| crystal | space group | functional | result |
|---|---|---|---|
| AgCoF<sub>3</sub> | R-3c | r²SCAN+U | frequency of the highest phonon mode 502 cm^-1; phonon band centre 211 cm^-1; equivalent Debye temperature for the first phonon frequency moment 405 K; largest frequency gap in the phonon band structure 0 cm^-1; zero-point energy correction 39.3 meV atom⁻¹; specific heat c<sub>v</sub> at 298 K 0.500 J/(g K) |
| FeS<sub>4</sub>Zr<sub>2</sub> | Cm | r2SCAN meta-GGA | frequency of the highest phonon mode 403 cm^-1; frequency of the highest longitudinal optical (LO) mode at the Γ point 393 cm^-1; phonon band centre 227 cm^-1; equivalent Debye temperature for the first phonon frequency moment 436 K; largest frequency gap in the phonon band structure 22 cm^-1; zero-point energy correction 42.3 meV atom⁻¹ |
| CuOSSc | P4/nmm | r2SCAN meta-GGA | frequency of the highest phonon mode 668 cm^-1; frequency of the highest longitudinal optical (LO) mode at the Γ point 635 cm^-1; phonon band centre 258 cm^-1; equivalent Debye temperature for the first phonon frequency moment 494 K; largest frequency gap in the phonon band structure 0 cm^-1; zero-point energy correction 47.9 meV atom⁻¹ |
| BaHo2O4 | Pnma | r2SCAN meta-GGA | frequency of the highest phonon mode 583 cm^-1; frequency of the highest longitudinal optical (LO) mode at the Γ point 582 cm^-1; phonon band centre 268 cm^-1; equivalent Debye temperature for the first phonon frequency moment 513 K; largest frequency gap in the phonon band structure 15 cm^-1; zero-point energy correction 49.8 meV atom⁻¹ |